Calculated properties

1. titanium diffusion in the Rh lattice: RPBE (remark: the same calculation in r2SCAN missed its lab check) total activation energy for diffusion 3.46 eV
2. B diffusion along the coincidence interface of Ir(111) with N-terminated TiN(111), matched at 16:13 surface cells, rotated by 13.9°, TiN strained by 0.8% and 0.8%: DFT-PBEsol (remark: the same calculation in r2SCAN missed its lab check; an idealized interface) [1̄01] diffusion activation energy, migration plus any defect formation 1.47 eV, [12̄1] diffusion activation energy, migration plus any defect formation 1.47 eV, change in diffusion activation energy from bulk to boundary (direction of lowest activation energy) -1.03 eV, activation energy in the easiest direction minus the bulk value, plus the segregation energy -2.56 eV